Calculated properties

## FeNi7 (Fm-3m)
r²SCAN results
largest atomic moment: 3.13 μB
magnetisation: 1.09 T
size of the spin polarisation at Fermi level: 67 %
lead of parallel spins over the best other order: 61 meV per magnetic atom

## Co2Ni13 (P-1)
r²SCAN results
largest atomic moment: 2.00 μB
magnetisation: 0.97 T
size of the spin polarisation at Fermi level: 72 %
lead of parallel spins over the best other order: 51 meV per magnetic atom

## Ra7Co6O19 (C2/m, monoclinic)
r²SCAN results
remark: the magnetic order is undecided
largest atomic moment: 0.87 μB
magnetisation: 0.00 T
lead of parallel spins over the best other order: 0.0 meV per magnetic atom

## Y8CN3 (R-3m)
r²SCAN+rVV10 results
largest atomic moment: 0.14 μB
magnetisation: 0.00 T
size of the spin polarisation at Fermi level: 0.00 %
lead of parallel spins over the best other order: -8 meV per magnetic atom